Simulation summary

[r²SCAN] SrCaGe2Se4 [P2/m, #10], -1.2% biaxial strain in the (001) plane: strain energy = 2.041 meV per atom, mean biaxial stress (tension positive) = -1.079 GPa
[PBEsol] NbRh [P4/mmm, #123], +2.4% shear strain between [100] and [001]: minimum optical phonon frequency ω_min at the Γ point (imaginary modes negative) = 154.9 cm^-1
[HISS] MgTl2Se4 [P-42m, #111]: theoretical band gap = 1.3 eV
[PBEsol] Nb4GeC2Sb [P-6m2, #187]: K_0 = 196 GPa
[HSEsol] YTiB4 [Pmma], 2 + 2 superlattice: theoretical band gap = 0.0 eV
[SOGGA11] MoRhPt2Al4 [P4mm, #99]: density of states within about 0.2 eV of the Fermi energy = 0.595 states/eV per atom
[HISS] HfNbInC [P-3m1, #164]: density of states within about 0.2 eV of the Fermi energy = 0.187 states/eV per atom
[AM05+U] Zn4SSe2Te [I-42m, #121] (remark: without LO-TO splitting): highest phonon wavenumber at q = 0 (without LO–TO splitting) = 290 cm^-1
[PET-OMat-S (machine-learned potential)] Ga5AlP4As2 [P3m1, #156], +1% uniaxial strain along [11-20]: cell volume per atom = 22 Å³/atom
[r2SCAN+D3(BJ)] GaAlSeS [P3m1, #156], -1% biaxial strain in the (0001) plane: strain energy = 2.099 meV per atom, mean biaxial stress (tension positive) = -1.405 GPa
[MACE-MPA-0 (machine-learned potential)] PdPt7Ge2 [Cm, #8]: isotropic shear modulus μ (Hill approximation) = 54.86 GPa, E_Hill = 151.1 GPa, highest Γ-point phonon frequency of the simulation cell = 246.5 cm^-1, alloy formation enthalpy from the Cmmm parent compounds Pd4Ge and Pt4Ge = -6.593 meV per atom, Poisson's ratio (Hill) = 0.377, polycrystalline longitudinal elastic wave velocity v_l = 4.128 km/s
[LDA+U+SOC] LaSH [P63/mmc]: m_e* = 0.40 m0